Computed values

| Formula | Symmetry | Case | Method | Vacuum work function [eV] |
|---|---|---|---|---|
| (110) Pt₃La₃P₂ surface | No. 63 | film thickness 7.8 Å | hybrid DFT (HSE06) | 3.56 |